{"compound": "bare Mo(110)", "system": "band of the Si-C stretch of CH3 bonded to Si (one mode per cell) at the reacting site after the step SiHMe3 → SiMe3* + H*, 1.1 nm² cell", "method": "PBEsol", "remark": "not checked against measurements; the product may have lower forms", "infrared intensity (per cell, field normal to the surface) [km/mol]": 3.0}
{"compound": "HF₂⁻-mediated Ge–O bond scission in the GeO₂ model cluster GeF₃-OGe(OH)₃ in water", "system": "3 further explicit waters, etchant at 1 mol/L, associative path", "method": "ωB97M-V/C-PCM//B3LYP-D4", "remark": "this method missed its lab check; the change with temperature is unreliable", "log10 of the Eyring rate per bond in s⁻¹ (80 °C, 1 mol/L of etchant)": 5.4}
{"compound": "w-AlN", "system": "substitutional Mg impurity at the Al site neighboring a substitutional Y impurity at the Al site (Mg_Al–Y_Al), charge 0, spin 1/2, about Cs symmetry, nucleus: N with 3 Al at 1.85 to 1.88 Å and 1 Y at 2.14 Å, 3.7 Å from the atom with the most spin, mean of 2 alike", "method": "r2SCAN on HSE06 geometries", "remark": "in a test radical the isotropic part was over 25% off the all-electron value", "isotropic ¹⁴N hyperfine coupling a [MHz]": 1.61, "axial ¹⁴N hyperfine coupling b (A∥ = a + 2b) [MHz]": 1.69}
{"compound": "non-crystalline SiO₂ carrying 4.1 OH per nm² of surface", "system": "V atom (in ClOV; bonded to O and Cl, and to 2 O of the surface) of the adsorbed product of the step O-H* + O-VOCl2* → (O)2VOCl* + HCl (earlier: VOCl3 binds at O-H and loses Cl as HCl), coverage 0.69 per nm²", "method": "r2SCAN on r2SCAN+rVV10 geometries", "remark": "one small patch, and a learned potential made the glass; the surface is metastable, as it has a lower form; the product may have lower forms", "Bader charge of V (ground state) [e]": 2.15}
{"compound": "thermal ALD of NiAl on Al-terminated NiAl(100) from Ni(dmap)2, then Al(CH3CH(CH2)CH3)3", "system": "doses: 10 Pa for 2 s then 100 Pa for 10 s, with 5 s purges, dmap: 1-dimethylamino-2-propoxide", "method": "a mean-field microkinetic model on rev-vdW-DF2 (worse than guessing on published processes)", "remark": "this model missed its lab check; growth from the precursor alone may be false; the precursor already loosens a ligand as it lands; the model has no sink for the precursor's carbon, so any that stays limits growth; saturation is unsure, as dense layers rebuild the surface; by-products leave only because the model's crowding weakens their binding; unlimited, CVD-like growth from an endless supply of gas, off the film's composition, with solid C favoured; the co-reactant alone keeps depositing its own metal; not yet steady", "net Al growth per cycle (400 °C) [atoms/nm²]": 13000, "net Ni growth per cycle (400 °C) [atoms/nm²]": 90000}
{"compound": "single V atom on free-standing ML 1T-TiS₂ with a top-bottom S vacancy pair at the shortest possible separation", "system": "where it lands", "method": "r2SCAN+rVV10", "remark": "this method missed its lab check", "distance from the sheet's mid-plane [Å]": 2.03}
{"compound": "bare Cu(111)", "system": "F atom (in F5Mo; bonded to Mo, and to Cu of the surface; F-Mo 1.94 Å, F-surface Cu 2.14 Å; one of 2 alike) of the adsorbed product of the step MoF6 → MoF5* + F*, coverage 1.14 per nm²", "method": "PBEsol ΔSCF on r2SCAN+rVV10 geometries", "remark": "not checked against measurements; may be in another magnetic state; the product may have lower forms", "core-level F 1s binding-energy shift (relative to F bonded to Mo in gaseous MoF6, after adding the adsorbate-free surface's work function) [eV]": -4.40}
{"compound": "zero-bias junction of w-Al₀.₆₇Sc₀.₃₃N(0001) with Ta-terminated TaN(111) on both sides", "system": "8 cation planes thick, ordered alloy with zigzag chains of the rarer cation, rock-salt TaN strained to fit the film, abrupt single-domain model, polarized from bottom to top, with one N moved from the film's outermost layer into the electrode at the top interface, one per 55 Å², neutral cell", "method": "RPBE on r2SCAN+rVV10 geometries", "remark": "not checked against measurements; the electrode is strained by up to 5.4%; an electrode reconstructed; the defect may be spread over several sites", "energy to move that N into the electrode [eV]": 1.99}
{"compound": "single Ag atom adsorbed on Nb(110)", "method": "PBEsol", "remark": "the same calculation in r2SCAN+rVV10 missed its lab check on metal adatoms", "adsorption energy from the free atom (negative if bound) [eV]": -3.112}
{"compound": "InGaZnO₄ (amorphous, quench rate = 270 K/ps)", "system": "Zn atom (neighbours O at 1.90, 2.00 and 2.04 Å; H at 1.66 Å; nearest metal Ga at 2.80 Å; 1.66 Å from the defect) at an O vacancy with one H 3.5 Å away (charge -1; as H on metal; the missing O was bonded to 1 In and 3 Zn; the metals nearest to the vacant site are In at 1.6 Å, In at 1.8 Å, Zn at 2.0 Å, Zn at 3.6 Å and In at 3.9 Å)", "method": "HSE06 ΔSCF on r2SCAN geometries", "remark": "not checked against measurements; a learned potential made the glass; metals trap two of the electrons, and in HSE06 such forms are almost never as stable as charge +1; includes a lasting rearrangement of the glass; without the cell's charged background, about 0.2 eV higher per unit of positive charge", "core-level Zn 2p binding-energy shift (relative to its element's mean in the defect-free film) [eV]": 0.42}
{"compound": "the product complex of the gas-phase protolysis Rh(hfac)(CO)2 + CH3CH(CH3)OH → Rh(CH3CH(CH3)O)(CO)2 + Hhfac", "system": "singlet; Hhfac: hexafluoroacetylacetone (enol), hfac: hexafluoroacetylacetonate", "method": "PW6B95-D3(BJ)//ωB97X-D3(BJ)", "remark": "not checked against measurements", "enthalpy at 298 K relative to the separated reactants [kJ/mol]": 103.4}
{"compound": "W(CH₃)₆(ads) → W(CH₃)₅(ads) + CH₃(ads) on Si-terminated WSi₂(112) (tetragonal phase) precovered with 6.4×10¹⁴ Cl atoms/cm²", "system": "1.24 nm² cell", "method": "RPBE//rev-vdW-DF2", "remark": "the surface itself rearranges; an adsorbed state may be short-lived; only a state on top of the layer, and a chemisorbed one may have been missed; the layer has a lower arrangement that the search missed; the layer rearranges into a higher form than its reference, and a lower one may exist; may include a further rebuilding of the surface; no saddle, as the path falls straight to the products; further bonds break past the saddle; the reactant is unbound in this method, so this means little", "energy of the proposed path's top above the adsorbed reactant [eV]": 0.96}